We ran transition-state theory on HSE06-D3(BJ)//r²SCAN+rVV10 on the etch step (*Si)(*SiH)2SiH + H2O(g) → (*Si)(*SiH)SiH(OH) + *SiH2 (H2O breaking the Si-Si chain bond) on hydrogen-terminated silicon (110) with one Si-H bond per top-layer atom (in-plane cell area of 1.25 nm²) (remark: r2SCAN+rVV10 missed its lab check on barriers) and found that its log₁₀ of the barrier-crossing rate (s⁻¹ per free site) from the gas phase at 25 °C and 1 Torr is -26.3, its log₁₀ of the barrier-crossing rate (s⁻¹ per free site) from the gas phase at 250 °C and 1 Torr is -14.0, its log₁₀ of the barrier-crossing rate (s⁻¹ per free site) from the gas phase at 600 °C and 1 Torr is -7.3 and its base-10 logarithm of the first-order rate constant in s⁻¹ for reaction of the adsorbed reactant at 25 °C is -19.9. When the reaction O-WF5* + AlHMe2 → O-WHF4* + AlMe2F (ligand swap with a co-reactant; following O-H* + WF6 → O-WF5* + HF; the grafted W is bonded to one O of the surface) on OH-terminated α-cristobalite SiO₂(101), 4.9 single SiOH/nm² (surface supercell of 1.63 nm²) is calculated with transition-state theory on ωB97M-V//r²SCAN+rVV10 (remark: not checked against measurements; the products lie above the transition state), the log10 r (r in s⁻¹ per free site), from the gas phase at 1 Torr and 300 °C is 4.0, the log10 r (r in s⁻¹ per free site), from the gas phase at 1 Torr and 400 °C is 3.3, the log₁₀ of the first-order rate constant for reaction from the adsorbed state, in s⁻¹, at 100 °C is 3.2, the log₁₀ of the first-order rate constant for reaction from the adsorbed state, in s⁻¹, at 200 °C is 5.1, the log₁₀ of the first-order rate constant for reaction from the adsorbed state, in s⁻¹, at 300 °C is 6.3 and the log₁₀ of the first-order rate constant for reaction from the adsorbed state, in s⁻¹, at 400 °C is 7.1. When the etch step F2(g) → F (on a further Ge and a further Ge) + F (on its neighbour Si), with the surface's Ge-Ge parted (the first reaction of F2 near the Ge-Si back bond of (*Si)2GeF2; once the site has reacted with 1 F2) on Si₀.₅Ge₀.₅(100)-(2×1), with one F on each dimer atom (1.22 nm² cell, Ge site starting with 1.72 and 1.77 Å bonds to F and 2.39 and 2.40 Å bonds to Si) is calculated with transition-state theory on r²SCAN+rVV10 (remark: this method missed its lab check on barriers; another bond may react more easily; one random arrangement of the alloy; the saddle may be that of another motion), the log10 r (r in s⁻¹ per free site) from the gas phase at 1 Torr, 250 °C is 4.7 and the log10 r (r in s⁻¹ per free site) from the gas phase at 1 Torr, 600 °C is 4.2. We ran transition-state theory on RPBE//r²SCAN+rVV10 on the reaction Ge-H* + WF6 → Ge-WF5* + HF (ligand exchange on a hydrogen-ended surface) on H-passivated Ge(100)-(2×1), each dimer atom bonded to one H (surface supercell of 1.28 nm²) (remark: not checked against measurements) and found that its log10 r (r in s⁻¹ per free site), from the gas phase at 1 Torr and 100 °C is -25.7, its log10 r (r in s⁻¹ per free site), from the gas phase at 1 Torr and 200 °C is -20.0, its log10 r (r in s⁻¹ per free site), from the gas phase at 1 Torr and 300 °C is -16.2 and its log10 r (r in s⁻¹ per free site), from the gas phase at 1 Torr and 400 °C is -13.5. We ran transition-state theory on ωB97M-V//r²SCAN+rVV10 with a CCSD(T) cluster correction on the reaction SiHCl(g) + H* → SiH2Cl* (insertion in a surface bond) at a surface C atom at a step's edge on H-covered 4H-SiC(0001) with bilayer steps (2.62 nm² cell) (remark: not checked against measurements) and found that its log10 r (r in s⁻¹ per free site), from the gas phase at 1 Torr and 1100 °C is -2.0, its log10 r (r in s⁻¹ per free site), from the gas phase at 1 Torr and 1350 °C is -1.3, its log10 r (r in s⁻¹ per free site), from the gas phase at 1 Torr and 1600 °C is -0.7, its log₁₀ of the first-order rate constant for reaction from the adsorbed state, in s⁻¹, at 1100 °C is 7.0, its log₁₀ of the first-order rate constant for reaction from the adsorbed state, in s⁻¹, at 1350 °C is 7.9 and its log₁₀ of the first-order rate constant for reaction from the adsorbed state, in s⁻¹, at 1600 °C is 8.6.